Formula, System, Theory, Remark, Insertion energy of the intact molecule from the gas phase to a site beside the bond in the empty glass [eV]
amorphous GeSe, "reaction Ge-Ge + H2 → Ge-H + H-Ge of one molecule with one Ge-Ge bond, at one 2.72 Å bond picked as typical, with the attacked Ge bonded to 2 Se and 1 Ge, and the leaving Ge to 2 Se and 2 Ge at angles of 114°, 115° and 127° to the bond", r2SCAN+rVV10, not checked against measurements; a learned potential made the glass, 0.01
glassy Zr2Al2O7, "reaction Zr-O + NH3 → Zr-NH2 + H-O of one molecule with one Zr-O bond, one typical site: 2.17 Å bond, attacked Zr with 7 O neighbors, leaving O with 1 Al and 2 Zr neighbors, angles to the bond 97° and 107°", r2SCAN+rVV10, not checked against measurements; a learned potential made the glass; other bonds change too; the search is unsure in glasses with a metal, 1.40
amorphous HfO2, "reaction Hf-O + H2S → Hf-SH + H-O of one molecule with one Hf-O bond, at one 2.01 Å bond picked as typical, with the attacked Hf bonded to 5 O, and the leaving O to 3 Hf at angles of 104° and 137° to the bond", PBE0-D3(BJ) on r2SCAN+rVV10 geometries, not checked against measurements; a learned potential made the glass; other bonds change too; the search is unsure in glasses with a metal, 4.41
glassy SnO2, "reaction Sn-O + NH3 → Sn-NH2 + H-O of one molecule with one Sn-O bond, one site picked for a low-lying product, d(Sn–O) = 2.04 Å, ∠Sn–O–Sn = 141°, attacked Sn bound to 6 O, leaving O to 2 Sn", r2SCAN+rVV10, not checked against measurements; a learned potential made the glass; other bonds change too; the search is unsure in glasses with a metal, 0.20
glassy GeSe2, "reaction Ge-Se + NH3 → Ge-NH2 + H-Se of one molecule with one Ge-Se bond, attack on Ge bonded to 4 Se, cleaving one typical 2.35 Å bond to Se that bridges 2 Ge at 107°", r2SCAN on r2SCAN+rVV10 geometries, not checked against measurements; a learned potential made the glass, 0.09
glassy La2O3, "reaction La-O + H2O → La-OH + H-O of one molecule with one La-O bond, one typical site: 2.34 Å bond, attacked La with 7 O neighbors, leaving O with 4 La neighbors, angles to the bond 96°, 102° and 102°", r2SCAN+rVV10, not checked against measurements; a learned potential made the glass; other bonds change too; the search is unsure in glasses with a metal, 0.17
glassy As2Se3, "reaction Se-Se + H2 → Se-H + H-Se of one molecule with one Se-Se bond, bond length 2.37 Å at one typical site, Se under attack bonded to 1 Se and 1 As, leaving Se to 1 Se and 1 As, inclined 101° to the bond", r2SCAN on r2SCAN+rVV10 geometries, not checked against measurements; a learned potential made the glass, 0.16
amorphous La2Si2O7, "reaction La-O + NH3 → La-NH2 + H-O of one molecule with one La-O bond, at one 2.43 Å bond picked as typical, with the attacked La bonded to 8 O, and the leaving O to 1 Si and 2 La at angles of 108° and 157° to the bond", r2SCAN+rVV10, not checked against measurements; a learned potential made the glass; other bonds change too; the search is unsure in glasses with a metal; includes a lasting rearrangement of the glass, 0.84